{"compound": "methylated amorphous SiO2 (a model of SiOCH), with 2.8 Si-CH3 and 1.4 OH per nm²", "system": "full inhibitor layer of benzoic acid (bound by PhCOOH + OH* → C7H5O2* + H2O), 1.45 nm² cell, 0.7 molecules per nm²", "method": "r2SCAN+rVV10", "remark": "another form might fill its gaps; one patch of a glass that a learned potential made; the slab may have a lower form; this layer may not form", "fraction of the surface shadowed by the molecules' van der Waals spheres": 0.22, "D_max of the openings in the layer [Å]": 10.1, "mean molecular height above the surface, measured to the topmost atom [Å]": 4.0}
{"compound": "amorphous HfO2 film surface with an areal OH density of 6.7/nm²", "system": "inhibitor layer of 1,2-ethanedithiol (bound by ethanedithiol + OH* → C2H5S2* + H2O), 1.19 nm² slab cell, inhibitor loading 0.8 molecules/nm²", "method": "r2SCAN+rVV10", "remark": "one patch of a glass that a learned potential made", "fraction of the surface shadowed by the molecules' van der Waals spheres": 0.23, "D_max of the openings in the layer [Å]": 9.2, "mean molecular height above the surface, measured to the topmost atom [Å]": 3.3}
{"compound": "pristine Mo(110)", "system": "inhibitor layer of butanoic acid (bound by nPrCOOH → C4H7O* + O* + ½ H2), 1.54 nm² slab cell, inhibitor loading 0.7 molecules/nm²", "method": "r2SCAN+rVV10", "remark": "the first product reacted further", "fraction of the surface shadowed by the molecules' van der Waals spheres": 0.20, "D_max of the openings in the layer [Å]": 9.5, "mean molecular height above the surface, measured to the topmost atom [Å]": 5.7}